With DFT-PBE, we obtain for hexagonal CsAu (space group #194) a density of 4.34 g/cm³ and a cohesive energy of 2.15 eV/atom. Experiment gives CsAu (CsCl type, Pm-3m) a density of 7.065 g/cm³.
With r2SCAN+rVV10, we obtain for rhombohedral KNaY2Se4 (space group #166) a density of 4.30 g/cm³, an energy above competing phases of 1 meV/atom and a cohesive energy of 4.72 eV/atom.
With r2SCAN+U, we obtain for cubic RbMnF6 (space group #225) a density of 2.23 g/cm³ and an energy above competing phases of 98 meV/atom.
With DFT-r2SCAN, we obtain for orthorhombic Ca3VN3 (space group #63) a density of 3.20 g/cm³, an energy above competing phases of -38 meV/atom and a cohesive energy of 4.88 eV/atom.
With vdW-DF-cx, we obtain for NaSmS2 (space group R-3m) a density of 4.22 g/cm³ and an energy above competing phases of -70 meV/atom.
With DFT-r2SCAN, we obtain for cubic Sr3Pt3Bi4 (space group #220) a density of 10.05 g/cm³, an energy above competing phases of 71 meV/atom, a cohesive energy of 3.88 eV/atom and a states at Fermi level of 0.70 per eV per atom.
With DFT-r2SCAN, we obtain for Na2SiO3 (space group Cmc21) (no spin) a density of 2.65 g/cm³ and a cohesive energy of 5.11 eV/atom. Experimentally, Na2SiO3 (Cmc21) has a density of 2.61 g/cm³ (298 K).
With DFT-r2SCAN, we obtain for tetragonal Cu2ZnTiS4 (space group #82) a density of 3.71 g/cm³, an energy above competing phases of 121 meV/atom and a cohesive energy of 4.04 eV/atom.
With r2SCAN+rVV10, we obtain for triclinic Mn2CrF6 (space group #2) a density of 3.99 g/cm³, an energy above competing phases of 35 meV/atom and a cohesive energy of 4.61 eV/atom.
With DFT-r2SCAN, we obtain for cubic Mn2MoAl (space group #225) a density of 6.68 g/cm³, a cohesive energy of 4.06 eV/atom and a states at Fermi level of 0.408 per eV per atom.
Calculations on trigonal Rb3AcV2O8 (space group #164) with DFT-r2SCAN yield a density of 4.39 g/cm³, an energy above competing phases of 0 meV/atom and a cohesive energy of 5.46 eV/atom.
With DFT-PBE, we obtain for cubic Ba2OsH6 (space group #225) a density of 5.93 g/cm³, an energy above competing phases of -189 meV/atom and a cohesive energy of 3.40 eV/atom.
Calculations on tetragonal InSb (space group #129) with DFT-r2SCAN yield a density of 6.55 g/cm³, an energy above competing phases of 215 meV/atom, a cohesive energy of 2.51 eV/atom and a states at Fermi level of 0.29 per eV per atom. In experiments on InSb (F-43m), the cohesive energy is 128.5 kcal/mol. In experiments on InSb (cubic, F-43m), the density is 5.789 g/cm³ (single crystal, 298 K).
With DFT-PBE, we obtain for orthorhombic LiLaTe2 (space group #62) a density of 4.78 g/cm³, an energy above competing phases of 44 meV/atom and a cohesive energy of 4.02 eV/atom.
Calculations on cubic MgNiGa2 (space group #225) with DFT-r2SCAN yield a density of 6.40 g/cm³, an energy above competing phases of 247 meV/atom, a cohesive energy of 3.10 eV/atom and a states at Fermi level of 0.37 per eV per atom.
With DFT-r2SCAN, we obtain for orthorhombic CeMgOs2B8 (space group #38) a density of 8.68 g/cm³, an energy above competing phases of 52 meV/atom, a cohesive energy of 6.33 eV/atom and a states at Fermi level of 0.17 per eV per atom.